DFT results

diamond cubic silicon, Ta(Si) center, electrically neutral, paramagnetic with 1 unpaired e⁻
functional: r2SCAN
remark: rough, as its electronic state depends on the k-points
Ta off-site displacement Δr: 0.02 Å